- Bi16Ni7O48Sr (C2/m, #12): r2SCAN+U calculated VBM–CBM gap 0.0 eV
- AgF2O6S2 (P2_1/c, #14): DFT-HSE06 calculated VBM–CBM gap 2.0 eV
- GeIn2Se (I-42d, #122): DD-RSH-CAM with spin-orbit coupling calculated VBM–CBM gap 0.6 eV
- scheelite-type GeHfO4: PBE0 calculated VBM–CBM gap 7.0 eV
- O24Ti7Zr5 (Pc, #7): DFT-HSE06 calculated VBM–CBM gap 4.8 eV
- CaFeO7P2 (P-1, #2): r2SCAN+U calculated VBM–CBM gap 3.5 eV
- Ca8Ge7MoO24 (P-1): r2SCANh calculated VBM–CBM gap 1.6 eV
- Cd3Zn12RuSe16 (I-42m): r2SCANh calculated VBM–CBM gap 1.2 eV